Simulation summary

hydroxylated monoclinic HfO2(-111), with 2.3 terminal OH and 2.3 bridging OH per nm², MoO2Cl2 adsorbed on a full inhibitor layer of butanethiol (bound by BuSH + OH* → C4H9S* + H2O; 3.8 per nm²), less one molecule per cell,, 1.31 nm² cell; r2SCAN+rVV10 (remark: not checked against measurements); adsorption energy for molecular (undissociated) adsorption, negative if favorable: -2.00 eV